First-principles data

| Formula | Symmetry | Theory | Formation energy from the elements [eV/atom] | experimental value |
|---|---|---|---|---|
| triclinic NbWO₆H | P1, #1 | r2SCAN | -2.31 | - |
| monoclinic Ba(ClO₂)₂ (barium chlorite) | C2/m, #12 | r2SCAN | -0.91 | Ba(ClO2)2 (phase not stated): formation enthalpy -662 kJ/mol (298.15 K) |
| orthorhombic PbSi₃O₈ | Immm, #71 | r2SCAN | -2.18 | - |
| orthorhombic PbTlK | Imma, #74 | r²SCAN+rVV10 | -0.17 | - |
| Ba2Cd | I4/mcm | r2SCAN | -0.20 | - |
| monoclinic Ga₃ZnTc₅Si₆ | C2, #5 | r2SCAN | -0.49 | - |
| tetragonal SnHgK₂S₄ | I-42m, #121 | r2SCAN | -0.88 | - |
| Cu2ZnZrTe4 | P-42m | r2SCAN | -0.55 | - |